First-principles data

* InGaSb2 [P3m1]: PET-OMat-S (machine-learned potential) enthalpy of formation -0.1 eV/atom